{"compound": "the reaction CCHCC* → CHC* + C2* on Si-terminated PtSi(011) (axes b < a < c)", "method": "rev-vdW-DF2", "r‡(C–C), breaking bond [Å]": 2.15, "magnitude of the TS imaginary frequency with the slab atoms held fixed [cm⁻¹]": 323, "net charge on the adsorbate at the saddle point (Bader partitioning) [e]": -2.14, "E_ZPE(TS) − E_ZPE(IS) [eV]": -0.11}
{"compound": "clean (110) surface of tungsten", "system": "Cl atom (in Cl4Mo; bonded to Mo, and to 3 W of the surface; one of 2 alike) of the adsorbed product of the step MoCl5 → MoCl4* + Cl*, surface coverage 0.88 nm⁻²", "method": "r²SCAN on r²SCAN+rVV10 geometries", "remark": "the product may have lower forms", "ground-state Bader charge of Cl [e]": -0.63, "Bader charge of Cl with the core hole (hole charge included) [e]": -0.11, "screening electrons gained by the adsorbate with the core hole (Bader count, which overstates charge transfer)": 0.61}
{"compound": "GaN", "space_group": "P63mc", "system": "wurtzite structure, in shear on (11-22) along [11-2-3], other stresses relaxed", "method": "RPBE", "Cauchy shear stress at 1.4% shear strain [GPa]": 1.60, "Cauchy shear stress at 3.5% shear strain [GPa]": 4.00, "Cauchy shear stress at 7% shear strain [GPa]": 7.93, "Cauchy shear stress at 10.5% shear strain [GPa]": 11.6, "Cauchy shear stress at 14% shear strain [GPa]": 14.9, "Cauchy shear stress at 17.5% shear strain [GPa]": 17.6}
{"compound": "monoclinic hafnium oxide", "system": "Hf-site In, defect charge of -1", "method": "HSE06", "on-site force constant of In along the softest direction [eV/Å²]": 15.0, "In self-force constant in the principal direction of intermediate stiffness [eV/Å²]": 17.7, "on-site force constant of In along the stiffest direction [eV/Å²]": 19.7}
{"compound": "amorphous InGaZnO4", "system": "Zn atom (bonded to 3 O; to 4 O without the defect; 1.61 Å from the defect) at an O vacancy (charge 0; the missing O was bonded to 1 In and 3 Zn; nearest metals Zn at 1.6 Å, Zn at 1.8 Å, In at 1.9 Å, Zn at 2.5 Å and Ga at 3.3 Å)", "method": "HSE06 on r²SCAN geometries", "remark": "such values missed their lab check; a learned potential made the glass", "C_Q (e²qQ/h) of ⁶⁷Zn [MHz]": 28.2}
{"compound": "gaseous HfHCl2", "system": "name: dichlorohydridohafnium", "method": "ωB97X-D3(BJ)", "harmonic vibrational frequency of mode 1 of 6 (ascending order) [cm⁻¹]": 80, "harmonic vibrational frequency of mode 2 of 6 (ascending order) [cm⁻¹]": 118, "harmonic vibrational frequency of mode 3 of 6 (ascending order) [cm⁻¹]": 369, "harmonic vibrational frequency of mode 4 of 6 (ascending order) [cm⁻¹]": 378, "harmonic vibrational frequency of mode 5 of 6 (ascending order) [cm⁻¹]": 518, "harmonic vibrational frequency of mode 6 of 6 (ascending order) [cm⁻¹]": 1485}
{"compound": "Cu", "space_group": "Fm-3m", "system": "kink in the step along [1-10] on the (110) surface, unreconstructed, from the vicinal (15 17 -3) surface with kinks 7.6 Å apart and terraces 9.5 Å wide, for the Cu atom with 10 neighbours within 3.03 Å", "method": "PBEsol", "atomic shift from the bulk-truncated position perpendicular to the vicinal plane (positive toward the vacuum) [Å]": 0.02, "average bond length change relative to bulk [%]": -0.4, "occupied d-band center relative to the Fermi level [eV]": -2.69}
{"compound": "gaseous NbCl5(OH2)", "system": "name: aquapentachloroniobium", "method": "B2GP-PLYP-D3(BJ)//ωB97X-D3(BJ)", "remark": "not checked against measurements", "IP_vert [eV]": 10.62, "adiabatic ionisation potential (AIP) [eV]": 9.70, "EA_v [eV]": 2.50, "adiabatic electron affinity [eV]": 2.91, "VDE (anion) [eV]": 3.20}
{"compound": "CH2CHCHCH2 on Al-terminated θ-CuAl2(001)", "method": "rev-vdW-DF2", "ΔZPE of adsorption [eV]": -0.02, "q_ads (Bader) [e]": -2.56, "change in work function due to adsorption of one adsorbate per 1.46 nm² [eV]": 0.10, "highest harmonic wavenumber of the adsorbate [cm⁻¹]": 2938}
{"compound": "amorphous In-Ga-Zn oxide (In:Ga:Zn = 5:1:3)", "system": "O atom (bonded to 3 In at 2.05 to 2.12 Å), defect-free, quenched sample 3", "method": "HSE06 on r²SCAN geometries", "remark": "such values missed their lab check; a learned potential made the glass", "¹⁷O QCC (C_Q) [MHz]": 4.83}
{"compound": "amorphous In-Zn-O with In:Zn = 1:3", "system": "O atom (bonded to 1 In and 3 Zn; 3.02 Å from the defect) at an O vacancy holding one H (charge -1; as H on metal; the missing O was bonded to 3 In and 1 Zn; nearest metals In at 1.7 Å, Zn at 2.0 Å, Zn at 2.2 Å, Zn at 2.7 Å and Zn at 3.0 Å)", "method": "r2SCAN", "remark": "such values missed their lab check; a learned potential made the glass; it may ionize in a larger cell; metals trap two of the electrons, and in HSE06 such forms are almost never as stable as charge +1", "¹⁷O QCC (C_Q) [MHz]": -2.36, "η (EFG)": 0.34}
{"compound": "aqueous ligand substitution [RuO(O2)(OH)2(H2O)] + H2O2 → [RuO(HO2)(O2)(OH)(H2O)] + H2O", "system": "ligand, in any protonation state: peroxide", "method": "PBE0-D3(BJ)/SMD//B3LYP-D4 with no outer waters", "remark": "not checked against measurements, and ωB97M-V/SMD's mean absolute error on binding constants is 8.1 log units; a ligand is largely a radical, so the oxidation state is only formal", "log10 equilibrium constant (25 °C)": 4.8}
{"compound": "gaseous SnEt3⁻", "system": "singlet, anion of: triethyltin", "method": "ωB97X-D3(BJ)", "Hirshfeld charge q(Sn) [e]": -0.04, "sum of Hirshfeld atomic charges within each ethyl group [e]": -0.32}
{"compound": "C2H2(ads) → 2 CH(ads) on Ru(0001) with 3.9 preadsorbed O atoms per nm²", "system": "A = 1.02 nm²", "method": "rev-vdW-DF2", "r‡(C–C), breaking bond [Å]": 2.28, "magnitude of the TS imaginary frequency with the slab atoms held fixed [cm⁻¹]": 187, "net charge on the adsorbate at the saddle point (Bader partitioning) [e]": -0.76, "E_ZPE(TS) − E_ZPE(IS) [eV]": -0.05}
{"compound": "a CuInP2S6-type monolayer of CuInP2S6", "system": "at -2% biaxial strain, relaxed from a polar start, dipole pointing up", "method": "HSE06 on r²SCAN+rVV10 geometries", "remark": "not checked against measurements", "P_2D (out of plane, positive upward) [pC/m]": 4.320, "electrostatic potential step ΔV (upper minus lower vacuum) [V]": 0.488}
{"compound": "amorphous In-Zn-O (In:Zn = 1:1)", "method": "r2SCAN", "remark": "a learned potential made the glass", "mean d_In-O (bond length) [Å]": 2.184, "mean d_Zn-O (bond length) [Å]": 2.002, "In coordination number (average)": 5.49, "Zn coordination number (average)": 4.14, "O coordination number (average)": 3.85}
{"compound": "aqueous cleavage of the Si-Si bond of Si(SiH3)(PH2)(OH)-SiH3 (a cluster model of silicon with phosphorus) by F⁻", "system": "3 additional explicit H₂O, etchant at 1 mol L⁻¹, associative reaction path", "method": "ωB97M-V/C-PCM//B3LYP-D4", "remark": "this method missed its lab check", "ΔG(separated reactants → reactant complex) at 25 °C [kJ mol⁻¹]": 22.2, "Gibbs free energy change at 25 °C from the separated reactants to transition state 1 (Si-F bond-forming step) [kJ mol⁻¹]": 35.0, "free energy of intermediate 1 (adduct) at 25 °C with respect to the separated reactants [kJ mol⁻¹]": 24.6, "Gibbs free energy ΔG at 25 °C of the second transition state, in which the Si–Si bond breaks, referenced to infinitely separated reactants [kJ mol⁻¹]": 58.7, "ΔG of the second intermediate vs. separated reactants (bond broken, new group bound to the center, 25 °C) [kJ mol⁻¹]": 40.1, "Gibbs energy ΔG of transition state 3 (hydrogen transfer step) with respect to infinitely separated reactants at 25 °C [kJ mol⁻¹]": 48.2}
{"compound": "4H-SiC", "space_group": "P63mc", "system": "As on Si's site next to a vacancy of C, 4H polytype, charge 0, spin 1/2, on the hexagonal site of Si and the quasi-cubic site of C, about Cs symmetry, nucleus: Si with 4 C at 1.88 to 1.90 Å, 3.06 Å from the atom with the most spin, mean of 2 alike", "method": "PBEsol on HSE06 geometries", "remark": "the isotropic part lacks core polarization", "²⁹Si Fermi contact term [MHz]": -27.7, "anisotropic part b of the silicon-29 hyperfine interaction (where A∥ = a + 2b) [MHz]": -2.83}
{"compound": "LiAg2Ge", "space_group": "Fm-3m", "system": "averaged over orientations, single crystal with fully diffuse surfaces", "method": "PBEsol + a Boltzmann size-effect model", "remark": "not checked against measurements; its bulk resistivity comes from a calculation that missed its lab check", "ρ(295 K) of a square wire, w = h = 5 nm [μΩ cm]": 33.8, "ρ(295 K) of a square wire, w = h = 10 nm [μΩ cm]": 22.4, "ρ(295 K) of a square wire, w = h = 20 nm [μΩ cm]": 16.6, "ρ(295 K) of a square wire, w = h = 50 nm [μΩ cm]": 13.3}
{"compound": "CH3CHC* dissociation to CH2CHC* + H* at the (211) surface of rhodium", "method": "harmonic transition-state theory on rev-vdW-DF2", "remark": "this method missed its lab check on barriers", "log10 k_fwd (s⁻¹) at 200 °C": 11.2, "log10 k_fwd (s⁻¹) at 300 °C": 11.4, "log10 k_fwd (s⁻¹) at 400 °C": 11.6, "300 °C reverse rate constant per site at unit coverages, log10(k/s⁻¹)": 7.7}
{"compound": "an NbOI2-type monolayer of NbOCl2", "system": "at +2% biaxial strain, uniform polarization reversal at fixed lattice", "method": "PBEsol", "remark": "not checked against measurements", "switching barrier [meV per 8-atom cell]": 75.76}
{"compound": "α-quartz SiO2(0001) with 9.7 geminal silanols per nm², then modified (OH replaced by F: 6.3 per nm²)", "system": "recoil ejection of SiF2 from the surface, single trajectory, recoil energy 17.77 eV, whole SiF2 group kicked along the outward surface normal, 2 Si–O bonds to the surface, group's Si atom 1.28 Å below the topmost atom, 1.44 nm² cell, 0 K", "method": "r²SCAN molecular dynamics", "remark": "may be off, as the trajectory didn't conserve energy well", "Δz(SiF2, t = 278.23 fs) [Å]": 3.51, "Δz(SiF2, t = 344.23 fs) [Å]": 4.01}
{"compound": "bare C54-TiSi2(001)", "system": "surface Si atom (bonded to 2 Si and 2 Ti, and to N of the adsorbate; 0.2 Å above the adsorbate-free surface's top heavy atom) beside intact adsorbed N2, coverage 0.64 per nm²", "method": "PBEsol ΔSCF on r²SCAN+rVV10 geometries", "remark": "its lab check passed, but had no case like this; the thin slab distorts; the surface is metastable, as it has a lower form; a bond of the surface opens", "binding energy of the Si 2p3/2 photoemission line (zero at the Fermi level, calibrated using one measured line) [eV]": 99.72, "XPS chemical shift of Si 2p3/2 from the substrate component [eV]": 0.56}
{"compound": "NiAl", "space_group": "Pm-3m", "system": "free-standing 1.21 nm thick (110) film, 6 atomic layers, 300 K, current along [1-10]", "method": "RPBE on rescaled r²SCAN geometries", "remark": "not checked against measurements", "width-normalized ballistic conductance at ΔE_F = -0.2 eV [G₀/nm]": 15.6, "width-normalized ballistic conductance at ΔE_F = -0.1 eV [G₀/nm]": 14.5, "width-normalized ballistic conductance at ΔE_F = +0.1 eV [G₀/nm]": 13.7, "width-normalized ballistic conductance at ΔE_F = +0.2 eV [G₀/nm]": 14.2}
{"compound": "SiO2-on-Si3N4 structure (model no. 2)", "system": "N atom (bonded to 3 Si at 1.72 to 1.93 Å; 1.9 Å from the defect's centre; 1.3 Å into the amorphous Si3N4 from the interface) at a Si dangling bond (backed by three N) (charge -1; 2.3 Å into the amorphous Si3N4 from the interface) in a stack", "method": "r²SCAN ΔSCF on HSE06 geometries", "remark": "atoms' shifts narrowly missed their lab check; one small model of the interface", "N 1s core-level shift with respect to the mean binding energy in the interior of a-Si3N4 without the defect [eV]": -1.13}
{"compound": "dissociative ionization of gas-phase BOF by electron impact to give BO⁺ + F + 2e⁻", "method": "B2GP-PLYP-D3(BJ)//ωB97X-D3(BJ)", "remark": "not checked against measurements", "thermochemical threshold E_th(0 K) [eV]": 19.91}
{"compound": "hydrogenated a-SiCN containing 39 atom % H (Si36N22C28H54 supercell)", "system": "one CO2 molecule, single-cell bottleneck, center-to-nearest-atom distance 1.9 Å in the pristine glass, closest approach 2.02 Å between C and H", "method": "r²SCAN+rVV10", "remark": "the glass is a bond-switching model; for the intact gas, which may also react with the glass", "site-to-site jump distance across the barrier [Å]": 2.5, "largest net atomic displacement in the glass network on barrier crossing [Å]": 1.0, "saddle-point energy of that single hop relative to its higher-energy endpoint (lower-precision settings) [eV]": 0.08, "saddle-point energy of that single hop relative to its lower-energy endpoint (lower-precision settings) [eV]": 0.21}
{"compound": "diamond cubic silicon", "system": "Ga–N complex (Ga_{Si}–N_{Si}), lowest-energy configuration for each charge state", "method": "HSE06", "remark": "it may have changed its form", "ΔE_f at -2% biaxial strain in the (001) plane, lowest-energy defect orientation, q = 0 [meV]": -352}
{"compound": "bond scission of adsorbed SiICH3 that gives CH3* and SiI* on Si-terminated WSi2(112) with the tetragonal crystal structure", "method": "RPBE//rev-vdW-DF2", "remark": "not checked against measurements", "ΔE of reaction with adsorbates at infinite separation [eV]": -0.32}
{"compound": "Si substituting for Ti at the coincidence interface of C54 TiSi2(001) with Ta-terminated WC-type TaN(0001)", "system": "most stable site, one antisite atom per 1.38 nm², matched at 7:19 surface cells, rotated by 4.2°, TaN strained by -1.2% and -1.8%, with a the shortest axis and c the longest", "method": "r2SCAN", "remark": "an idealized interface, with no sites tried inside the TaN; the host has moments that may be an artifact", "d_min(Si-Si) from the antisite atom [Å]": 2.33, "nearest-neighbour Si-Ta distance of the antisite atom [Å]": 2.74, "nearest-neighbour Si-Ti distance of the antisite atom [Å]": 2.86, "Bader charge of the antisite Si atom [e]": -0.34, "V_Voronoi of the Si antisite atom [Å^3]": 16.7}
{"compound": "wurtzite Al0.67Sc0.33N with Zn on 2.08% of the cation sites and O on 2.08% of the anion sites", "system": "stress-free, one quasi-random Al31Sc16ZnN47O cell", "method": "HSE06", "stiffened longitudinal acoustic velocity along c [km/s]": 8.66}
{"compound": "the reaction Ni(tmeda)* → Ni(CH3N(CH2)CH2CH2N(CH3)CH3)* + H* on Ni/Si-terminated NiSi(111)", "system": "tmeda: tetramethylethylenediamine", "method": "r²SCAN+rVV10//rev-vdW-DF2", "remark": "this method puts whole depositions too far uphill", "ΔE of reaction with adsorbates at infinite separation [eV]": -0.42}